Computed values

bare TiN(100), C atom (bonded to 3 H and C; one of 2 alike) of intact adsorbed acetylacetone (enol), coverage 0.86 per nm² | PBEsol ΔSCF on r2SCAN+rVV10 geometries (remark: not checked against measurements; the hole is probably overscreened in this small cell) | core-level C 1s binding-energy shift (relative to C bonded to 3 H and C in gaseous Hacac, a mean over 2 such atoms, after adding the adsorbate-free surface's work function) -2.93 eV
Sb atom replacing Si at the coincident-lattice interface between tetragonal MoSi2(110) and the (001) face of TiN, interfacial solute density of one atom per 1.06 nm², 6:12 surface cells in coincidence at 1.7°, TiN side strained by 2.7% and -3.8% | DFT-PBEsol (remark: the same calculation in r2SCAN missed its lab check; an idealized interface, with no sites tried inside the TiN) | Rice-Wang embrittlement energy per solute atom, signed negative for embrittlers and positive for cohesion enhancers, solute ending up on the MoSi2 fracture surface -1.29 eV